DFT results

- EtNH2 adsorbed on bare monoclinic HfO2(-111), coverage 0.76 per nm², intact: HSE06-D3//r2SCAN+rVV10 adsorption energy (negative if bound) -1.70 eV